Simulation summary

LDA gives Mg3CuO4 in Pm-3m, no. 221 (+1% (001) biaxial strain, out-of-plane dimension fixed) a calculated Eg of 0.00 eV.
PW91 predicts that TiWO5 in I4mm, no. 107 (at 1.5 gigapascals) has a calculated Eg of 0.78 eV.